Crystal; System; Theory; Remark; Core-level Si 2p binding-energy shift (relative to the mean line inside the Si) [eV]; Initial-state part of the Si 2p shift (relative to the mean line inside the Si) [eV]; Final-state (screening) part of the Si 2p shift (relative to the mean line inside the Si) [eV]
Si(001)–SiO2 interface; "Si atom (bonded to 2 O at 1.65 to 1.66 Å and 2 Si at 2.34 to 2.35 Å; 0.6 Å into the Si from the interface) in a stack"; PBEsol ΔSCF on HSE06 geometries; "atoms' shifts narrowly missed their lab check; one small model of the interface; the frozen core made Si's shifts 12% too large in test molecules"; 1.74; 1.08; 0.66